Calculations on RbHoS₂(0001) [R3̄m] with a MoSi₂(110) [I4/mmm] overlayer, coincidence cell 2 with r²SCAN+rVV10 (remark: this method failed a lab check: work of separation) yield an interface separation energy of 0.314 J m⁻².

Calculations on Sb₂Te₃(0001) [R3̄m] with a Mg(0001) [P6₃/mmc] overlayer with r²SCAN+rVV10 (remark: this method failed a lab check: work of separation) yield an interface separation energy of 0.546 J m⁻².

With r2SCAN, we obtain for Lu₃Mo/amorphous ZrO₂ (remark: a learned potential made the glass) a work function Φ of the detached electrode of 3.21 eV and an ideal work of separation with unrelaxed surfaces of 4.41 J m⁻².

Calculations on BeTe(110) [F4̄3m] with a BaO(100) [Fm3̄m] overlayer with r²SCAN+rVV10 yield an interface separation energy of 0.257 J m⁻², a shortest distance across the interface of 3.65 Å and an interface dipole potential of -0.345 eV.

Calculations on the ZnO(101̄0) [P6₃mc]/Mg₂SiO₄(101) [Pnma] heterointerface with r²SCAN+rVV10 with HSE06 band edges yield a valence band offset ΔE_v (positive if lower in the substrate) of 0.602 eV and a conduction band offset ΔE_c (positive if lower in the substrate) of -3.66 eV.

With r²SCAN+rVV10, we obtain for Fm-3m Ag(100) on Pn-3m SiC2N4(100) (remark: this method failed a lab check: work of separation) an interface separation energy of 1.01 J m⁻².

With r²SCAN+rVV10, we obtain for Fm-3m Al(111) on P4/mbm Nb3Si2(111), fit 3 an interface separation energy of 3.39 J m⁻², a shortest distance across the interface of 2.51 Å and a contact potential across the interface of 0.144 eV.

Calculations on the junction between BaSnO₃ and SrSn₀.₅Zr₀.₅O₃ grown on BaSnO₃(001) with a dielectric-dependent hybrid + spin-orbit coupling (remark: this method failed a lab check: barrier for electrons) yield a conduction band offset ΔE_c (positive if lower in the first layer) of 3.36 eV.

Calculations on Er₃Si₅ deposited on Si(001) with r²SCAN with HSE06 band edges (remark: 4f levels left out) yield an electron injection barrier of 0.176 eV and a hole injection barrier of 0.943 eV.

With r²SCAN+rVV10, we obtain for MgZn2S3 [Cmc21] an electron effective mass in the lightest direction of 0.22 m0, a heaviest principal electron mass of 0.25 m0, an energy of the next band above the CBM at the same k-point, relative to the CBM of 0.93 eV, a smallest vertical gap to the next band up among states near the conduction band edge of 0.84 eV, an abs(E_c↑ − E_c↓) of 0.00 eV and an effective hole mass m_h* along the direction of smallest mass of 1.36 m0.

Calculations on a (0001) slab of CaNi₄O₈ [R3̄m, #166] with r²SCAN+U yield a surface energy γ of 0.95 J m⁻².

With r2SCAN, we obtain for the interface between amorphous Ti₀.₆Ga₀.₄O₁.₈ and GaN (remark: a learned potential made the glass) a mass density of the insulator of 3.79 g/cm3 and an ε_∞ of the gate dielectric of 4.02.

Calculations on monolayer WSSe (Se side down) supported on TaN(100) with r²SCAN+rVV10 with HSE06 band edges (remark: this method failed a lab check: a barrier's change between two contacts, against spectra) yield an electron injection barrier of 0.433 eV and a hole injection barrier of 1.50 eV.

With r2SCAN, we obtain for Pt deposited on Ge(111) a specific interfacial energy of -2.09 J m⁻².

Calculations on PtO₂(010) [Pnnm] contacted by YZn(110) [Pm3̄m] with r²SCAN+rVV10 with HSE06 band edges (remark: this method failed a lab check: a barrier's change between two metals on one substrate) yield an electron injection barrier of 1.04 eV and a hole injection barrier of 1.07 eV.

With r²SCAN+rVV10, we obtain for Sb(0001) on LaScO3(001) (orthorhombic perovskite structure) (remark: this method failed a lab check: a work of adhesion's change between two substrates) a work of interfacial separation per unit area of 0.380 J m⁻² and an interfacial work of adhesion (bounded above by 2γ of the metal) of 0.378 J m⁻².

Calculations on Fm-3m Pt(100) on Aem2 Bi2TeO5(100) with r²SCAN+rVV10 with HSE06 band edges (remark: this method failed a lab check: a barrier's change between two metals on one substrate) yield an electron injection barrier of 1.48 eV and a hole injection barrier of 1.61 eV.

Calculations on Li₃P(0001) [P6₃/mmc] with a C(0001) [P6₃/mmc] overlayer with r²SCAN+rVV10 yield a shortest distance across the interface of 2.94 Å and an interface dipole potential of 1.08 eV.

With r2SCAN, we obtain for a (401̄) slab of eta2-CuAl a work function Φ of 4.43 eV.

Calculations on Ge(100) [Fd3̄m] with a ZnIn₂Se₄(100) [I4̄] overlayer with r²SCAN+rVV10 yield an interface separation energy of 1.09 J m⁻², a shortest distance across the interface of 2.36 Å and an interface dipole potential of 0.852 eV.

With r²SCAN+rVV10, we obtain for ZrRu(100) [Pm3̄m] with an AuSn₄(010) [Ccce] overlayer an interface separation energy of 3.03 J m⁻², a shortest distance across the interface of 2.75 Å and a contact potential across the interface of 0.271 eV.

With r²SCAN+rVV10, we obtain for CdSnAs₂(110) [I4̄2d] with a NbGe₂(101̄0) [P6₂22] overlayer (remark: this method failed a lab check: work of separation) an interface separation energy of 1.57 J m⁻².

Calculations on Al₂O₃(0001) [R3̄c] with a Nd₂O₂S(0001) [P3̄m1] overlayer with r²SCAN+rVV10 yield an interface separation energy of 1.85 J m⁻², a shortest distance across the interface of 1.78 Å and an interface dipole potential of -0.599 eV.

Calculations on the junction between In₀.₉₃₇₅Ga₀.₀₆₂₅As₀.₉₃₇₅Sb₀.₀₆₂₅ and In₀.₇₅Al₀.₂₅As₀.₆₈₇₅Sb₀.₃₁₂₅ grown on InAs(001) with HSE06 + spin-orbit coupling yield a conduction band offset ΔE_c (positive if lower in the first layer) of 0.449 eV, a valence band offset ΔE_v (positive if lower in the second layer) of -0.113 eV, a calculated E_g(first layer) of 0.202 eV and a calculated E_g(second layer) of 0.538 eV.

With r²SCAN+rVV10 with HSE06 band edges, we obtain for BaZnOS(010) [Cmcm] contacted by Al(100) [Fm3̄m] (remark: this method failed a lab check: a barrier's change between two metals on one substrate) an electron injection barrier of 0.485 eV and a hole injection barrier of 2.89 eV.

With r²SCAN+rVV10 with HSE06 band edges, we obtain for monolayer WSSe (S side down) on PtTe2 (remark: this method failed a lab check: a barrier's change between two contacts, against spectra) an electron injection barrier of 0.459 eV and a hole injection barrier of 1.47 eV.

Calculations on Ba₃SiO₅(112) [I4/mcm] with a BaF₂(110) [Fm3̄m] overlayer with r²SCAN+rVV10 yield an interface separation energy of 0.922 J m⁻², a shortest distance across the interface of 2.55 Å and an interface dipole potential of 1.10 eV.

With r²SCAN+rVV10 with HSE06 band edges, we obtain for the GaP(110) [F4̄3m]/CsBr(110) [Pm3̄m] heterointerface a valence band offset ΔE_v (positive if lower in the substrate) of 2.09 eV and a conduction band offset ΔE_c (positive if lower in the substrate) of -1.26 eV.

With r²SCAN+rVV10 with HSE06 band edges, we obtain for Ca₄Al₆O₁₃(100) [I4̄3m] contacted by Ag(100) [Fm3̄m], coincidence cell 2 (remark: this method failed a lab check: a barrier's change between two metals on one substrate) an electron injection barrier of 1.54 eV and a hole injection barrier of 4.06 eV.

Calculations on CdP₂(100) [Pna2₁] with a Hf(0001) [P6₃/mmc] overlayer with r²SCAN+rVV10 (remark: this method failed a lab check: work of separation) yield an interface separation energy of 2.14 J m⁻².

With r2SCAN, we obtain for Li4TaNb3O12 [R3] a magnetic moment per atom of 0.00 μB per atom.

Calculations on SrZrO₃(100) [Pm3̄m] with an Ag(100) [Fm3̄m] overlayer with r²SCAN+rVV10 yield a shortest distance across the interface of 2.56 Å and an interface dipole potential of 1.45 eV.